[r2SCAN+rVV10] β-TiBr3 (space group P63/mcm): formation energy = -1.4 eV per atom [experiment: TiBr3 (BiI3 type, R-3): formation enthalpy -131.5 kcal/mol (298 K)]
[DD-r2SCANH with spin-orbit coupling] HgCdS2 (space group I-42d): excess of the least direct gap over the band gap by DD-r2SCANH = 0.00 eV
[r²SCAN] AlZr3GeSiSe3 (space group P-4m2): net magnetic moment = 0.0 μB per atom
[HSE] Zn7TlInGe7As16 (space group P1): energy above competing phases = 18 meV/atom
[r²SCAN] CoPt4Ga2 (space group Ibam): density = 15.72 g/cm³, energy above competing phases = 103 meV/atom, cohesive energy = 5.13 eV/atom, states at Fermi level = 0.39 per eV per atom
[the study of adsorption in HSE06 (starting from r2SCAN's structures)] HfTiF6 (space group Fm-3m), (100) surface, slab: large: adsorption energy of H by HSE06 = 0.18 eV
[r2SCAN+rVV10] Au (space group R-3): calculated band gap = 0.0 eV [experiment: Au (phase not stated): band gap 0 eV (a metal, no gap)]
[r²SCAN] RbCr3O5 (space group C2/m): formation energy = -2.3 eV per atom
[r²SCAN] Rh2In3Sb (space group Fmm2): bulk modulus = 105 GPa
[r2SCANh] Ca23ZrW7PoO48 (space group P-1): density = 5.26 g/cm³
[r²SCAN] SrZr4C3N2(0001) slab (space group R-3m): work function = 2.7 eV
[r²SCAN] RbLa2Te3 (space group P-3m1): formation energy = -1.8 eV per atom